compound, system, method, remark, C_Q (e²qQ/h) of ⁷¹Ga [MHz], electric field gradient asymmetry parameter
amorphous InGaZnO4 of low density (5.53 g/cm³), "Ga atom (bonded to 4 O; 3.72 Å from the defect) at interstitial H (charge +1; as a hydroxyl; nearest metals Zn at 2.5 Å, Zn at 2.5 Å, In at 2.8 Å, Zn at 3.4 Å and In at 3.5 Å)", DFT (r2SCAN), such values missed their lab check; a learned potential made the glass, 19.6, 0.80